DFT results

## Mg6ZnGa2 (P-62m, #189)
DFT (r2SCAN) results
density: 3.328 g/cm³
mean distance to the nearest neighbour: 2.832 Å
lattice constant a: 7.823 Å
lattice constant c: 3.301 Å
mean distance from the Zn site to its 11 nearest neighbours: 2.900 Å